Computed values

[HSE06 on r2SCAN geometries] amorphous InGaZnO4 of low density (5.24 g/cm³), O atom (bonded to 2 In and 1 Zn at 1.92 to 2.13 Å), defect-free, quenched sample 4 (remark: such values missed their lab check; a learned potential made the glass): ¹⁷O NMR quadrupolar coupling parameter C_Q = 6.41 MHz